First-principles data

Crystal, Case, Theory, Remark, "Infrared intensity (per cell, field normal to the surface) [km/mol]"
amorphous SiO2 with 4.1 OH per nm², "band of the O-C stretch of CH3 bonded to O (mixed with the antisymmetric Si-O stretch of O bonded to two Si; the lower in wavenumber of 2 such; one mode per cell) at the reacting site after the step O-H* + SiPh(OMe)3 → O-SiPh(OMe)2* + MeOH, 1.5 nm² cell", PBEsol, "not checked against measurements; one small patch, and a learned potential made the glass; the product may have lower forms", 0.0